DFT results

According to HSE06 on r²SCAN geometries, a Ga atom (bonded to 5 O; to 4 O without the defect; 2.52 Å from the defect) at interstitial H (charge +1; as a hydroxyl; nearest metals Ga at 2.5 Å, In at 2.6 Å, In at 2.8 Å, In at 2.8 Å and In at 3.1 Å) in amorphous indium gallium zinc oxide with an atomic ratio of In:Ga:Zn = 2:3:1 (remark: such values missed their lab check; a learned potential made the glass) has a quadrupole coupling C_Q of ⁷¹Ga of -24.2 MHz.

According to LAK on r²SCAN geometries, a Ga atom (bonded to 5 O; 3.23 Å from the defect) at interstitial H (charge +1; as a hydroxyl; nearest metals Zn at 2.4 Å, In at 2.7 Å, In at 2.8 Å, Zn at 2.9 Å and Ga at 3.2 Å) in amorphous In-Ga-Zn oxide (In:Ga:Zn = 1:4:1) (remark: such values missed their lab check; a learned potential made the glass) has a quadrupole coupling C_Q of ⁷¹Ga of 11.0 MHz.

At the LAK on r²SCAN geometries level, a Ga atom (with a share of the trapped electrons; neighbours O at 1.94, 2.00, 2.05 and 2.10 Å; nearest metal In at 2.64 Å; 1.66 Å from the defect) at an O vacancy with one H 2.9 Å away (charge -1; as H on metal; the missing O was bonded to 1 In, 1 Ga and 2 Zn; the metals nearest to the vacant site are Ga at 1.7 Å, In at 1.9 Å, Zn at 2.2 Å, Zn at 2.3 Å and In at 3.6 Å) in amorphous indium gallium zinc oxide with an atomic ratio of In:Ga:Zn = 3:2:1 (remark: such values missed their lab check; a learned potential made the glass; it may ionize in a larger cell; metals trap two of the electrons, and in HSE06 such forms are almost never as stable as charge +1) shows a quadrupole coupling C_Q of ⁷¹Ga of -12.1 MHz and a field-gradient asymmetry η of 0.27.

At the DFT-r2SCAN level, a Ga atom (bonded to 4 O at 1.82 to 1.86 Å) (the 3rd highest in coupling of 3 such) in amorphous indium gallium zinc oxide with an atomic ratio of In:Ga:Zn = 1:1:2 (melt-quench model no. 7, without defects) (remark: such values missed their lab check; a learned potential made the glass) shows a quadrupole coupling C_Q of ⁷¹Ga of -14.7 MHz and a field-gradient asymmetry η of 0.33.

According to LAK on r²SCAN geometries, a Ga atom (bonded to 5 O; 3.77 Å from the defect) at an O vacancy (charge 0; the missing O was bonded to 1 In and 2 Ga; nearest metals Ga at 1.5 Å, In at 1.8 Å, Ga at 2.3 Å, Ga at 3.2 Å and Ga at 3.4 Å) in non-crystalline In-Ga oxide of metal composition In:Ga = 1:5 (remark: such values missed their lab check; a learned potential made the glass) has a quadrupole coupling C_Q of ⁷¹Ga of 16.2 MHz.

At the LAK on r²SCAN geometries level, a Ga atom (bonded to 4 O; 3.61 Å from the defect) at an O vacancy (charge 0; the missing O was bonded to 1 In, 1 Ga and 2 Zn; nearest metals In at 1.5 Å, Zn at 1.8 Å, Ga at 2.0 Å, Zn at 2.5 Å and Ga at 3.6 Å) in amorphous indium gallium zinc oxide with an atomic ratio of In:Ga:Zn = 1:3:2 (remark: such values missed their lab check; a learned potential made the glass) shows a quadrupole coupling C_Q of ⁷¹Ga of -15.1 MHz.

At the HSE06 on r²SCAN geometries level, a Ga atom (bonded to 4 O; to 5 O without the defect; 2.66 Å from the defect) at an O vacancy holding two H (charge +2; as one H on metal and a hydroxyl; the missing O was bonded to 1 In, 2 Ga and 1 Zn; nearest metals Ga at 1.7 Å, Zn at 2.0 Å, In at 2.2 Å, Ga at 2.9 Å and In at 3.8 Å) in amorphous In-Ga-Zn oxide (In:Ga:Zn = 2:1:1) (remark: such values missed their lab check; a learned potential made the glass) shows a quadrupole coupling C_Q of ⁷¹Ga of -30.0 MHz.

At the HSE06 on r²SCAN geometries level, a Ga atom (with a share of the trapped electrons; neighbours O at 1.88 and 1.89 Å; nearest metal Ga at 2.59 Å; 4.17 Å from the defect) at interstitial H (charge -1; as a hydroxyl; nearest metals Ga at 2.2 Å, Ga at 2.2 Å, Zn at 2.4 Å, Ga at 2.9 Å and Ga at 3.1 Å) in non-crystalline Ga-Zn oxide of metal composition Ga:Zn = 2:1 (remark: such values missed their lab check; a learned potential made the glass; metals trap two of the electrons) shows a quadrupole coupling C_Q of ⁷¹Ga of 51.9 MHz and a field-gradient asymmetry η of 0.58.

At the LAK on r²SCAN geometries level, a Ga atom (with a share of the trapped electrons; neighbours O at 1.91, 1.91 and 2.05 Å; nearest metal Ga at 2.47 Å; 2.55 Å from the defect) at interstitial H (charge -1; as a hydroxyl; nearest metals Ga at 2.3 Å, Zn at 2.4 Å, Ga at 2.6 Å, Ga at 3.1 Å and Zn at 3.2 Å) in non-crystalline Ga-Zn oxide of metal composition Ga:Zn = 5:1 (remark: such values missed their lab check; a learned potential made the glass; metals trap two of the electrons) shows a quadrupole coupling C_Q of ⁷¹Ga of -33.3 MHz and a field-gradient asymmetry η of 0.37.

At the LAK on r²SCAN geometries level, a Ga atom (with a share of the trapped electrons; neighbours O at 1.89, 1.91 and 2.00 Å; nearest metal Ga at 2.46 Å; 2.48 Å from the defect) at interstitial H (charge -1; as a hydroxyl; nearest metals Ga at 2.5 Å, Ga at 2.6 Å, Ga at 3.1 Å, Ga at 3.1 Å and Ga at 3.2 Å) in amorphous Ga2O3 (remark: such values missed their lab check; a learned potential made the glass; metals trap two of the electrons; includes a lasting rearrangement of the glass) shows a quadrupole coupling C_Q of ⁷¹Ga of 31.6 MHz and a field-gradient asymmetry η of 0.54.

According to DFT-r2SCAN, a Ga atom (bonded to 4 O; 3.85 Å from the defect) at an O vacancy with two H 2.2 and 4.7 Å away (charge +2; as one H on metal and a hydroxyl; the missing O was bonded to 2 In, 1 Ga and 1 Zn; the metals nearest to the vacant site are Zn at 2.0 Å, Ga at 2.1 Å, In at 2.5 Å, In at 2.9 Å and Ga at 3.2 Å) in amorphous In-Ga-Zn oxide (In:Ga:Zn = 1:2:1) (remark: such values missed their lab check; a learned potential made the glass; the sign means little, as η is near 1) has a quadrupole coupling C_Q of ⁷¹Ga of 17.6 MHz and a field-gradient asymmetry η of 0.90.

At the HSE06 on r²SCAN geometries level, a Ga atom (bonded to 4 O; 2.60 Å from the defect) at interstitial H (charge +1; as a hydroxyl; nearest metals Ga at 2.6 Å, Ga at 2.6 Å, Ga at 2.7 Å, Ga at 3.1 Å and In at 3.3 Å) in non-crystalline In-Ga oxide of metal composition In:Ga = 1:2 (remark: such values missed their lab check; a learned potential made the glass; includes a lasting rearrangement of the glass) shows a quadrupole coupling C_Q of ⁷¹Ga of -29.4 MHz.

At the HSE06 on r²SCAN geometries level, a Ga atom (bonded to 5 O; 3.54 Å from the defect) at an O vacancy (charge +2; the missing O was bonded to 1 Ga and 2 Zn; nearest metals Zn at 1.8 Å, Ga at 1.9 Å, Zn at 2.2 Å, Ga at 3.1 Å and Zn at 3.4 Å) in non-crystalline Ga-Zn oxide of metal composition Ga:Zn = 1:2 (remark: such values missed their lab check; a learned potential made the glass; includes a lasting rearrangement of the glass; the sign means little, as η is near 1) shows a quadrupole coupling C_Q of ⁷¹Ga of 8.7 MHz.

At the HSE06 on r²SCAN geometries level, a Ga atom (bonded to 4 O; to 5 O without the defect; 1.99 Å from the defect) at an O vacancy (charge +2; the missing O was bonded to 2 In and 1 Ga; nearest metals Ga at 2.0 Å, In at 2.4 Å, In at 2.4 Å, Zn at 3.1 Å and Ga at 3.3 Å) in amorphous indium gallium zinc oxide with an atomic ratio of In:Ga:Zn = 2:1:2 (remark: such values missed their lab check; a learned potential made the glass) shows a quadrupole coupling C_Q of ⁷¹Ga of 6.9 MHz.

According to LAK on r²SCAN geometries, a Ga atom (bonded to 4 O; to 5 O without the defect; 2.34 Å from the defect) at an O vacancy holding one H (charge +1; as H on metal; the missing O was bonded to 1 In, 1 Ga and 2 Zn; nearest metals Zn at 1.8 Å, Zn at 1.9 Å, In at 2.2 Å, Ga at 2.3 Å and Zn at 3.4 Å) in amorphous indium gallium zinc oxide with an atomic ratio of In:Ga:Zn = 2:1:3 (remark: such values missed their lab check; a learned potential made the glass) has a quadrupole coupling C_Q of ⁷¹Ga of -18.8 MHz.

According to DFT-r2SCAN, a Ga atom (bonded to 4 O; 3.49 Å from the defect) at an O vacancy holding one H (charge +1; as H on metal; the missing O was bonded to 2 Ga and 1 Zn; nearest metals Ga at 1.6 Å, Ga at 2.0 Å, Zn at 2.5 Å, Zn at 3.1 Å and Zn at 3.3 Å) in amorphous Ga-Zn oxide (Ga:Zn = 1:1) (remark: such values missed their lab check; a learned potential made the glass) has a quadrupole coupling C_Q of ⁷¹Ga of -13.1 MHz and a field-gradient asymmetry η of 0.36.

According to HSE06 on r²SCAN geometries, a Ga atom (bonded to 4 O; 3.41 Å from the defect) at an O vacancy holding two H (charge 0; as two H on metals; the missing O was bonded to 3 In and 1 Zn; nearest metals Zn at 2.3 Å, In at 2.3 Å, In at 2.4 Å, In at 2.5 Å and In at 3.0 Å) in amorphous indium gallium zinc oxide with an atomic ratio of In:Ga:Zn = 1:3:6 (remark: such values missed their lab check; a learned potential made the glass) has a quadrupole coupling C_Q of ⁷¹Ga of -20.1 MHz.

At the LAK on r²SCAN geometries level, a Ga atom (bonded to 4 O; 4.00 Å from the defect) at interstitial H (charge -1; as H on metal; nearest metals In at 1.7 Å, In at 2.7 Å, In at 2.9 Å, In at 3.3 Å and In at 3.4 Å) in non-crystalline In-Ga oxide of metal composition In:Ga = 2:1 (remark: such values missed their lab check; a learned potential made the glass; usually not the lowest form at this charge; includes a lasting rearrangement of the glass) shows a quadrupole coupling C_Q of ⁷¹Ga of 26.0 MHz.

At the DFT-r2SCAN level, a Ga atom (bonded to 5 O; 3.34 Å from the defect) at interstitial H (charge -1; as a hydroxyl; nearest metals Ga at 2.3 Å, Ga at 2.5 Å, In at 2.6 Å, Ga at 2.6 Å and In at 2.9 Å) in non-crystalline In-Ga oxide of metal composition In:Ga = 1:1 (remark: such values missed their lab check; a learned potential made the glass; metals trap two of the electrons, and in HSE06 such forms are almost never as stable as charge +1; includes a lasting rearrangement of the glass) shows a quadrupole coupling C_Q of ⁷¹Ga of -24.5 MHz and a field-gradient asymmetry η of 0.79.

According to HSE06 on r²SCAN geometries, a Ga atom (bonded to 4 O; 3.09 Å from the defect) at interstitial H (charge -1; as H on metal; nearest metals Zn at 1.6 Å, Ga at 1.7 Å, Ga at 3.1 Å, Zn at 3.2 Å and Zn at 3.4 Å) in non-crystalline Ga-Zn oxide of metal composition Ga:Zn = 1:5 (remark: such values missed their lab check; a learned potential made the glass; usually not the lowest form at this charge) has a quadrupole coupling C_Q of ⁷¹Ga of 25.1 MHz.

At the LAK on r²SCAN geometries level, a Ga atom (bonded to 4 O; 3.98 Å from the defect) at an O vacancy with one H 3.7 Å away (charge -1; as H on metal; the missing O was bonded to 2 In and 1 Ga; the metals nearest to the vacant site are In at 2.0 Å, In at 2.0 Å, In at 3.4 Å, In at 3.4 Å and In at 3.5 Å) in amorphous In-Ga oxide (In:Ga = 3:1) (remark: such values missed their lab check; a learned potential made the glass; metals trap two of the electrons, and in HSE06 such forms are almost never as stable as charge +1) shows a quadrupole coupling C_Q of ⁷¹Ga of 14.8 MHz.

At the DFT-r2SCAN level, a Ga atom (with a share of the trapped electrons; neighbours O at 1.84, 1.88 and 1.91 Å; nearest metal In at 2.86 Å; 1.61 Å from the defect) at an O vacancy with one H 2.7 Å away (charge -1; as H on metal; the missing O was bonded to 3 In; the metals nearest to the vacant site are Ga at 1.6 Å, In at 2.1 Å, In at 2.1 Å, In at 2.2 Å and In at 3.9 Å) in amorphous indium gallium zinc oxide with an atomic ratio of In:Ga:Zn = 10:1:1 (remark: such values missed their lab check; a learned potential made the glass; it may ionize in a larger cell; metals trap two of the electrons, and in HSE06 such forms are almost never as stable as charge +1; the sign means little, as η is near 1) shows a quadrupole coupling C_Q of ⁷¹Ga of -12.9 MHz and a field-gradient asymmetry η of 0.85.